crystal; space group; method; remark; result
GaSi2C4P(110); I-42m; DFT-r2SCAN; -; surface energy 2.99 J/m2
Ca8As2S5; C2/m; DFT-HSE06; -; "calculated least direct gap 0.93 eV; calculated band gap with spin-orbit coupling 0.86 eV"
calcium cadmium sulfide (CaCdS2); R-3m; r²SCAN+rVV10; -; volume 21.4 Å³/atom
In6KAs5Te2(001); P-4m2; DFT-r2SCAN; may be polar; surface energy 0.62 J/m2